Calculated properties

Crystal; Space group; Case; Method; Distance between F and its nearest neighbor Si in the +1 charge state [Å]; Distance between F and its nearest neighbor Si in the 0 charge state [Å]
FeSi-type RuSi; P213; F interstitial; DFT (r2SCAN); 1.69; 1.70